First-principles data

DFT (PBEsol) predicts that Ga substituting for Co in Fe2CoNi [P4/mmm] (25% Ga) has an a-axis length of 3.515 Å, a c of 3.523 Å, a ⟨dNN⟩ (dopant site, 12-fold coordination) of 2.512 Å and a change in average atomic volume of 0.914 %.

DFT (PBE) predicts that Al2In2AsPSb2 [Pmm2] has an a-axis length of 4.301 Å, a unit-cell edge length b of 4.362 Å and a c of 12.28 Å.